Computed values

ordered ZnGe0.5Si0.5N2 (space group I-4), carriers: electrons
functional: PBEsol, with HSE06's band energies
μ_n from full matrix elements, maximum over axes: 680 cm²/(V s)
basal-plane electron mobility (tetragonal, trigonal or hexagonal crystal): 670 cm²/(V s)
c-axis electron mobility (tetragonal, trigonal or hexagonal): 680 cm²/(V s)
n-type weighted mobility μ_n(m_d*/m_0)^(3/2): 99 cm²/(V s)
electron momentum relaxation time: 110 fs
magnitude of the thermoelectric power α for electron doping of 10¹⁸ cm⁻³ within that model: 280 μV K⁻¹

CaGa2O4 (space group P21/m), carriers: electrons
functional: PBEsol, with HSE06's band energies
μ_n from full matrix elements, maximum over axes: 180 cm²/(V s)
n-type weighted mobility μ_n(m_d*/m_0)^(3/2): 37 cm²/(V s)
electron momentum relaxation time: 36 fs
magnitude of the thermoelectric power α for electron doping of 10¹⁸ cm⁻³ within that model: 310 μV K⁻¹
acoustic phonon contribution to electron resistivity (to the nearest 5%): 0.00 %
n-type density-of-states effective mass from HSE06 bands: 0.36 m_e

ordered AlAs0.2P0.8 (space group I-4), carriers: electrons
functional: PBEsol, with HSE06's band energies
μ_n from full matrix elements, maximum over axes: 610 cm²/(V s)
basal-plane electron mobility (tetragonal, trigonal or hexagonal crystal): 600 cm²/(V s)
c-axis electron mobility (tetragonal, trigonal or hexagonal): 610 cm²/(V s)
n-type weighted mobility μ_n(m_d*/m_0)^(3/2): 380 cm²/(V s)
electron momentum relaxation time: 110 fs
magnitude of the thermoelectric power α for electron doping of 10¹⁸ cm⁻³ within that model: 400 μV K⁻¹

CdIn2SiP4 (space group I-42m), carriers: electrons
functional: PBEsol, with HSE06's band energies
μ_n from full matrix elements, maximum over axes: 1700 cm²/(V s)
basal-plane electron mobility (tetragonal, trigonal or hexagonal crystal): 1700 cm²/(V s)
c-axis electron mobility (tetragonal, trigonal or hexagonal): 1400 cm²/(V s)
n-type weighted mobility μ_n(m_d*/m_0)^(3/2): 94 cm²/(V s)
electron momentum relaxation time: 150 fs
magnitude of the thermoelectric power α for electron doping of 10¹⁸ cm⁻³ within that model: 210 μV K⁻¹